{"formula": "amorphous In-Ga-Zn-O (In:Ga:Zn = 1:3:2)", "case": "O atom (bonded to 2 In and 1 Ga; 3.53 Å from the defect) at interstitial H (charge +1; as a hydroxyl; nearest metals Zn at 2.4 Å, Ga at 2.4 Å, In at 2.7 Å, Zn at 3.1 Å and In at 3.1 Å)", "xc": "HSE06 on r2SCAN geometries", "remark": "such values missed their lab check; a learned potential made the glass", "C_Q(¹⁷O) [MHz]": 5.49}
{"formula": "gaseous ZrCp(OH)3⁻", "case": "doublet, anion of: (cyclopentadienyl)trihydroxozirconium", "xc": "ωB97X-D3(BJ)", "remark": "the ion is at best metastable", "minimum Hirshfeld spin population on an OH ligand": 0.03, "max Hirshfeld ρ_spin (one OH ligand)": 0.05}
{"formula": "gaseous GaCl(PH3)⁺", "case": "doublet, cation of: chloro(phosphine)gallium", "xc": "ωB97X-D3(BJ)", "zero-point energy [eV]": 0.770, "lowest harmonic frequency [cm-1]": 37, "highest vibrational frequency in the harmonic approximation [cm-1]": 2562}
{"formula": "tetragonal Hf0.5Zr0.5O2:Si (P42/nmc, Si at 6.25% of cations)", "case": "clamped to the polar phase's (001) plane at +2% biaxial strain, in its own lowest orientation, one quasi-random Hf15Zr15Si2O64 cell", "xc": "DFT (PBEsol)", "remark": "not checked against measurements; the tetragonal cell is distorted, and is tetragonal only on average", "direction-averaged optical permittivity": 5.08}
{"formula": "vacancy of As beside a vacancy of As in free-standing monolayer arsenene (buckled honeycomb)", "xc": "dielectric-dependent range-separated hybrid r2SCAN", "remark": "a charge is only barely stable", "most stable charge state for E_F at midgap [e]": 0.00, "most positive stable charge state [e]": 1, "lower limit of the stable charge-state range [e]": -1}
{"formula": "the gas-phase reaction Si(NMe2)3(OPh) → Si(NMe2)3 + OPh", "xc": "r2SCAN-D4//PBE0-D3(BJ)", "remark": "not checked against measurements", "bond dissociation energy at 298 K (as an enthalpy) [kJ mol⁻¹]": 406.4}
{"formula": "gas-phase reaction SnBr → Sn + Br", "xc": "a collision-limit estimate on ωB97M-V//PBE0-D3(BJ)", "remark": "not checked against measurements; spin-orbit coupling is treated only roughly", "log10 of the upper limit to the high-pressure-limit rate constant (s⁻¹) at 200 °C": -19.7, "log10 of the upper limit to the high-pressure-limit rate constant (s⁻¹) at 300 °C": -13.8, "log10 of the upper limit to the high-pressure-limit rate constant (s⁻¹) at 400 °C": -9.7}
{"formula": "polar Pca2₁ phase of HfO2 with 3.12 cat.% Ca and compensating vacancies on 1.56% of O sites", "case": "clamped to the polar phase's (001) plane at +1% biaxial strain, in its own lowest orientation, one quasi-random Hf31CaO63 cell", "xc": "DFT (PBEsol)", "remark": "not checked against measurements", "calculated band gap (counting any defect levels) [eV]": 3.67}
{"formula": "theta-Al2O3", "case": "vacant Al site, charge -2, spin 1/2, on the Al site with 4 O at a mean 1.77 Å, about Cs symmetry, nucleus: Al with 4 O at 1.75 to 1.80 Å, 3.13 Å from the atom with the most spin, mean of 2 alike", "xc": "r2SCAN on HSE06 geometries", "quadrupole coupling constant C_Q(²⁷Al) [MHz]": 5.50, "Voronoi atomic spin population ρ [electrons]": -0.001}
{"formula": "0.5 ML O(3-fold hollow)/Mo(110)-(2×1)", "case": "C atom (bonded to 3 H and C; C-C 1.53 Å) of intact adsorbed GaEt3, coverage 0.89 per nm²", "xc": "PBEsol ΔSCF on r2SCAN+rVV10 geometries", "remark": "its lab check passed, but had no case like this; at best metastable, as a reacted form is lower", "C 1s BE (vs. E_F, one-point calibration to experiment) [eV]": 283.95}
{"formula": "a-Si3N4 surface bearing 4.3 NH2 groups and 4.3 NH groups per nm²", "case": "(1,3-cyclohexadiene)(p-cymene)ruthenium adsorbed on a full inhibitor layer of acetylacetone (enol) (bound by Hacac + NH2* → C5H7O2* + NH3; 3.4 per nm²), 1.16 nm² cell", "xc": "optB88-vdW//r2SCAN+rVV10", "remark": "not checked against measurements; one patch of a glass that a learned potential made; the slab has a lower form", "molecular adsorption energy (negative if bound) [eV]": -1.13}
{"formula": "clean (100)-oriented TiN surface", "case": "surface Ti atom (bonded to H and 5 N; 0.1 Å above the adsorbate-free surface's top heavy atom) beside reacted EtCOOH (split into C3H5O2 (on Ti) and H (on Ti)), coverage 0.86 per nm²", "xc": "PBEsol ΔSCF on r2SCAN+rVV10 geometries", "remark": "its lab check passed, but had no case like this; its calibration, in a metal, may not carry over; other products may be lower", "Ti 2p3/2 BE (vs. E_F, one-point calibration to experiment) [eV]": 454.90}
{"formula": "Si dangling bond with two Si and one O back bonds near the Si(001)/HfSiO4 interface", "case": "0.6 Å into the Si from interface 2, the lower (001) face of Si against HfSiO4, total charge 0, reaction: Si• + HF → Si-F + H", "xc": "r2SCAN + harmonic transition-state theory", "remark": "one path at one site in one model; the released atom ends up bonded, not free; only H's modes are counted, with one too many at the saddle; no tunnelling; not checked against measurements", "k_H/k_D for the forward reaction at 125 °C": 2.8, "k_H/k_D for the forward reaction at 400 °C": 1.7, "deuterium kinetic isotope effect (k_H/k_D) for the backward reaction at 125 °C": 1.2, "deuterium kinetic isotope effect (k_H/k_D) for the backward reaction at 400 °C": 1.1}
{"formula": "Mg-substituted TaSi2(10-12) (Si-terminated, one Si → Mg, site depth 4.2 Å)", "xc": "r2SCAN+rVV10 on rescaled rev-vdW-DF2 geometries", "remark": "the same calculation in rev-vdW-DF2 missed its lab check on pure metals", "substitutional formation energy E_form (Mg supplied by solid magnesium, Si removed to solid silicon) [eV]": 1.60}
{"formula": "amorphous In-Ga-Zn oxide (In:Ga:Zn = 3:1:1)", "case": "O atom (bonded to 2 In and 1 Ga; 2.05 Å from the defect) at interstitial H (charge -1; as a hydroxyl; nearest metals In at 2.7 Å, In at 2.8 Å, In at 2.9 Å, In at 3.0 Å and Zn at 3.1 Å)", "xc": "HSE06 on r2SCAN geometries", "remark": "such values missed their lab check; a learned potential made the glass; metals trap two of the electrons, and in HSE06 such forms are almost never as stable as charge +1; includes a lasting rearrangement of the glass", "C_Q(¹⁷O) [MHz]": 4.10}
{"formula": "wurtzite Al0.75Sc0.25N(0001) film sandwiched between two Ni(111) electrodes under short-circuit boundary conditions", "case": "8 cation planes thick, ordered alloy with zigzag chains of the rarer cation, fcc Ni strained to fit the film, abrupt single-domain model", "xc": "RPBE on r2SCAN+rVV10 geometries", "remark": "the same calculation in r2SCAN+rVV10 missed its lab check; includes any change in the interface's bonding", "change in electron barrier height on polarisation reversal (pointing away from the electrode minus towards it) [eV]": -0.29}